* Si [Fd-3m], ordered alloy with aluminum at a site fraction x = 1/16 on the silicon sublattice, Si15Al (F-43m), uncharged cell, pure shear stress on (111) along [11-2], other stresses zero: DFT-r2SCAN strain energy (at 21% shear strain) 110.1 meV/atom, strain energy (at 24.5% shear strain) 144.8 meV/atom, strain energy (at 28% shear strain) 181.2 meV/atom, strain energy (at 31.5% shear strain) 219.2 meV/atom, strain energy (at 35% shear strain) 258.5 meV/atom, strain energy (at 38.5% shear strain) 297.3 meV/atom